Within r2SCAN+rVV10, trigonal NaBa2N (space group P-3m1) is found to have a width of the clear window above the lowest plasmon of 0.00 eV, a width of the hyperbolic range of photon energy of 0.66 eV, a chroma C* of 10, a lightness L* of 55, a redness a* of 9 and a yellowness b* of -4. Within r2SCAN+rVV10, tetragonal TiTcOsSb (space group P4/nmm) is found to have a volume of 15.4 Å³/atom. Within r2SCAN with independent particles and HSE06's gap, at 589 nm, antifluorite lithium sulfide (space group Fm-3m) (gap: HSE06, wavelength: 589, thickness: 500) is found to have a refractive index at 589 nm, if that lies below the direct gap of 1.99 and a birefringence at 589 nm, if that lies below the direct gap of 0.000. tetragonal Ba2SeCl2 (space group I4/mmm) was studied in r2SCAN+rVV10, where its net moment equals 0.00 μB/atom. rhombohedral Pb4As3 (space group R-3m) was studied in anisotropic Eliashberg theory in PBEsol, where its superconducting temperature by anisotropic Eliashberg theory equals 0.4 K. Within r2SCAN+rVV10, CaAuP (space group P63/mmc) is found to have an energy of formation of -1.00 eV/atom. Within r²SCAN, hexagonal CoMoN2 (space group P6_3/mmc) is found to have a density of 7.96 g/cm³, an energy above competing phases of -24 meV/atom and a cohesive energy of 5.34 eV/atom. Within r2SCAN+rVV10, Ruddlesden-Popper Ca3Ti2O7 is found to have a volume of 11.8 Å³/atom. Within r²SCAN, ZnWO4 (space group P2/c) is found to have a density-of-states mass of the electrons of 1.54 mₑ, an electron mass in the lightest direction of 1.11 mₑ, an electron mass in the heaviest direction of 2.87 mₑ, an electrons' distance to the next band at their edge of 0.86 eV, a density-of-states mass of the holes of 6.84 mₑ and a hole mass in the lightest direction of 1.67 mₑ. hexagonal HoBeSi (space group P6_3/mmc) was studied in r²SCAN (remark: 4f moments left out), where its net moment equals 0.00 μB/atom. Within r²SCAN, rhombohedral ScTlPo2 (space group R-3m) is found to have a volume of 34.1 Å³/atom. CaMg2Bi2 (space group P-3m1) was studied in r2SCAN with spin-orbit coupling, where its inversion energy by r2SCAN (negative if inverted) equals 0.64 eV.